Computed values

LiNaTe(100) surface (P4/nmm), t_film = 6.7 Å / GW (G₀W₀@r2SCAN) / calculated smallest direct gap: 3.819 eV
Nb6WPd (I4/mmm), (100) surface, 11.4 Å film / r2SCAN+rVV10 / E_vac − E_F: 4.47 eV
Pt2La2Ca (P4/mbm) / PBEsol / volume per atom: 25.5 Å^3/atom
ZnRh5Fe4(110) surface (P4/mmm), t_film = 8.4 Å / HSE06 / E_vac − E_F: 4.61 eV
KBiSeTe (R3m), (11-20) surface, 6.6 Å film / HISS+SOC / conduction band minimum below the vacuum level: 3.73 eV
ordered Hf0.25Ti0.75O2 (Cm), neutral vacant oxygen site (Va_O) (site 5 of 8), 36-site supercell, all Δμ = 0 relative to the elemental phases / PBEsol / defect formation enthalpy ΔH_f: 5.88 eV
Al5InP3Sb3 (P3m1), cadmium substituting for indium (Cd_In), 1-in-4 replacement / TPSSh (remark: doubtful) / total magnetization of the cell: 0.000 Bohr magnetons / highest spin moment of any atom: 0.000 Bohr magnetons
CsCl-type AuSc / HSE03 / near-Fermi-level density of states (DOS, window half-width ≈ 0.4 eV): 0.551 states/eV per atom
ordered ZnSiP0.5Sb0.5As (C2) / PBEsol (remark: doubtful) / ε_∞ (isotropic average): 14.00 / n_avg (long-wavelength limit, mean over directions): 3.741
Cs2SbOF5(100) surface (I4mm), t_film = 9.5 Å / PBEsol / conduction band minimum below the vacuum level: 3.04 eV
Heusler GaCo2Ta(110) surface, t_film = 8.3 Å / LDA (remark: doubtful: it includes the strain energy of another functional's geometry) / specific surface energy: 2.29 J/m2
B8N3P4As (Pmm2), neutral B vacancy (site 2 of 6), 64-atom cell, from the pure elements / PBEsol / defect formation enthalpy ΔH_f: 1.85 eV
PtU (Cmcm) / WC (remark: doubtful: this method may have relaxed the cell to another structure than the given one) / highest spin moment of any atom: 0.753 Bohr magnetons
Hf5Se4 (I4/m), neutral vacant hafnium site (Va_Hf) (13-fold site), simulation box of 27 atoms / MGGAC / near-Fermi-level density of states (DOS, window half-width ≈ 0.4 eV): 0.531 states/eV per atom
wolframite-type MgWO4 (P2/c), S substituting for O (next to 1 W), 1 in 16 / HSE06 / calculated largest spacing between adjacent energy levels near the Fermi level: 3.481 eV / calculated ε(lowest unoccupied) − ε(highest occupied): 3.481 eV; vs expt.: undoped MgWO4 (wolframite, P2/c): band gap = 4.06 eV (direct, optical absorption)
Ga5Ru2Ca (C2/m) / r2SCAN / volume per atom: 17.4 Å^3/atom
KHg2AlS4 (I222), (010) surface, 11.2 Å film / HSE06 / calculated smallest direct gap: 3.038 eV
ZnSnAsSb (I212121) / PBEsol / volume per atom: 28.0 Å^3/atom
Ba2SiO2S2 (P21/m), (010) surface, 15.1 Å film / MACE-MPA-0+D3(BJ) (machine-learned potential) / specific surface energy: 0.67 J/m2
InZn3Ca4(100) surface (I4/mmm), t_film = 13.0 Å / LDA / calculated E_gap: 0.00 eV
ordered In0.5GaAl0.5Se3(001) surface (C2/c), t_film = 13.0 Å / LDA (remark: doubtful: it includes the strain energy of another functional's geometry) / specific surface energy: 0.44 J/m2
Fe5Co3B8 (Pmm2) / r2SCAN (remark: doubtful: it includes the strain energy of another functional's geometry) / formation energy per atom: -0.23 eV atom⁻¹
CoIrSc2(110) surface (Fm-3m), t_film = 6.7 Å / BEEF-vdW / near-Fermi-level density of states (DOS, window half-width ≈ 0.2 eV): 0.850 states/eV per atom / spin polarization near E_F: -33.73 % / highest spin moment of any atom: 0.857 Bohr magnetons
Ga2Al3BAs6 (Pm), neutral Al vacancy (site 2 of 3), 24-atom cell, from the pure elements / PBEsol / defect formation enthalpy ΔH_f: 3.04 eV